DFT results

| Formula | Case | Functional | Remark | Result |
|---|---|---|---|---|
| freestanding ZrO₂ membrane with (101) faces and 8 cation layers, derived from the polar oIII polymorph (Pca2_1) | c is the polar axis, positive surface N-doped and negative surface F-doped, each on 1 of its O sites per 37 Å² cell | one-shot HSE06 on r2SCAN+rVV10 orbitals and geometries | this method missed its lab check; the k-mesh can miss a band edge | E_vac − E_VBM(bulk) at the positive polar surface 7.23 eV; ionisation potential from the bulk valence band maximum at the negatively polarised face 8.15 eV |
| free-standing HfO₂ slab (parent phase: monoclinic P21/c, orientation: (010), cation layers: 6) | O → 2 F substitution, 1 per 26 Å² on each side | r2SCAN+rVV10 | not checked against measurements; the k-mesh can miss a band edge | average ionization potential of the two surfaces 8.37 eV; mean electron affinity of the two faces 3.61 eV; theoretical bandgap energy (counting any surface states) 4.77 eV |
| a free-standing (010) film of 6 cation layers cut from monoclinic (P21/c) Hf0.5Zr0.5O2 | Hf and Zr in alternate planes, at +1.5% biaxial strain, bare | one-shot HSE06 on r2SCAN+rVV10 orbitals and geometries | not checked against measurements; the k-mesh can miss a band edge | average ionization potential of the two surfaces 8.86 eV; mean electron affinity of the two faces 3.62 eV; theoretical bandgap energy (counting any surface states) 5.25 eV |